Computed values

PBE run on Ti3Fe5P4 (Pm) finished: highest spin magnetic moment among all atomic sites = 0.010 μB
PBE run on 2H-metallic silver, ε_[0001] = -1%, uniaxial finished: average transverse strain = 0.306 %
PBE run on AlInO3 (R3c), at 15 GPa finished: hole conductivity effective mass (directional harmonic mean) = 2.818 m0
optB88-vdW run on TiMoAl4 (Amm2, No. 38), biaxially strained by +2% in the (010) plane, cell otherwise fixed finished: average DOS within approximately ±0.2 eV of the Fermi level = 0.664 states/eV per atom
PBEsol run on ScBi2FeO6 (R3, No. 146) finished: hole conductivity effective mass (directional harmonic mean) = 3.490 m0, highest spin magnetic moment among all atomic sites = 3.938 μB
PBE+D3(BJ) run on NaSe2NbO7 (Cmcm, No. 63) finished: theoretical lowest direct bandgap = 2.566 eV
LDA run on tetragonal barium metatitanate (P4mm, No. 99), ε_[001] = -1.5%, uniaxial finished: electron band mass = 0.60 m0; vs experimental value: unstrained BaTiO3 (P4mm): electron mass = 6.5 m_e
PBE run on Ba2ZrSnO6 (Fm-3m, No. 225) finished: ρ = 6.466 g/cm^3, avg. NN distance rNN = 2.277 Å, a = 8.417 Å, average distance from the Zr site to its 6 nearest neighbors = 2.108 Å
PBEsol run on TiPt3Si4 (Pm, No. 6), at 6 GPa finished: theoretical electronic band gap = 0.0 eV
LDA run on BaHfS3 (P3m1) finished: average volume per atom = 24 Å³/atom
PET-OMAD-S (machine-learned potential) run on ordered Ge0.75Si0.25O2 (C2/m, No. 12), ε_[001] = +1%, uniaxial finished: average volume per atom = 9 Å³/atom
rSCAN run on Ga6SbPTe4 (C2/m, No. 12) (remark: doubtful: it includes the strain energy of another functional's geometry) finished: formation enthalpy = -0.1 eV atom⁻¹
PBEsol run on SiO2 (silicon(IV) oxide) (C2/c, No. 15), ε_[010] = -1.5%, uniaxial (remark: doubtful) finished: hole conductivity effective mass (directional harmonic mean) = 2.793 m0
r²SCAN run on LaFeSc2O6 (I-42m, No. 121) (remark: not the ground state) finished: highest spin magnetic moment among all atomic sites = 4.042 μB
r²SCAN run on WSe2, sheet, on the lattice of PtSe2 finished: theoretical electronic band gap = 0.0 eV
rSCAN run on MoAg (Cmmm, No. 65), ε_[001] = -1%, uniaxial finished: average DOS within approximately ±0.2 eV of the Fermi level = 0.710 states/eV per atom, mean carrier speed at the Fermi energy = 5.744 10⁵ m/s
PET-OMat-S (machine-learned potential) run on Nb2MoRu9 (P4/mmm, No. 123) finished: softest optical mode frequency at q = 0 (negative if unstable) = 90.05 cm^-1
rigid-ion Morse (force field) run on GeSi3O8 (C2/m), +2.25% biaxial strain in the (010) plane finished: average volume per atom = 9 Å³/atom
PBE run on Al3InSb4 (P-43m) (remark: doubtful) finished: average high-frequency dielectric constant = 13.79, long-wavelength index of refraction (isotropic average) = 3.714
MACE-MPA-0 (machine-learned potential) run on ordered Hf0.5Zr0.5O2 (Pmmn, No. 59), +1.6% (001) biaxial strain finished: strain energy Es = 9.646 meV per atom, average of the two in-plane principal stresses (tension taken as positive) = 8.200 GPa
vdW-DF-cx run on TiCu (P-6m2, No. 187) (remark: without LO-TO splitting) finished: highest optical phonon frequency at Γ = 266 cm^-1
PBE+D3 run on Si2Sb2O (I4/mmm), on the lattice of Si2As2O finished: average DOS within approximately ±0.2 eV of the Fermi level = 0.265 states/eV per atom
PBEsol run on TiInN2 (P4/mmm) finished: average volume per atom = 11 Å³/atom
Stillinger-Weber (force field) run on Hg3S2Se (I-4m2, No. 119) finished: average volume per atom = 26 Å³/atom